{"compound": "I4/mcm Fe2B(101) on Pm-3m TlBr(110)", "method": "r²SCAN+rVV10", "shortest nearest-neighbour distance across the interface [Å]": 2.50, "interfacial dipole [eV]": 0.149}
{"compound": "Pnma PtGe(001) deposited on F-43m ZnSe(100)", "method": "r²SCAN+rVV10", "shortest nearest-neighbour distance across the interface [Å]": 2.51, "interfacial dipole [eV]": 0.189}